InCuO [Cmme] | PBEsol | energy of formation: -0.47 eV/atom
4H-ZnS [P63mc] | PBE | static permittivity: 9.3; vs expt.: ZnS (phase not stated): static permittivity = 8.3 (300 K)
Mo3Re7 [P3m1], at a pressure of 10 GPa | PBEsol | density of states within about 0.2 eV of the Fermi level: 0.963 states/eV per atom
Sn2PtS6 [P-3m1] | PBE+D3(BJ) | volume: 20.8 Å³/atom